| compound | symmetry | system | method | γ_surf [J/m2] |
|---|---|---|---|---|
| BaSiS₃ | Pnma, no. 62 | (101) surface | DFT-r2SCAN | 0.39 |
| MgCuAl2 | Cmcm | (130) surface | DFT-r2SCAN | 1.09 |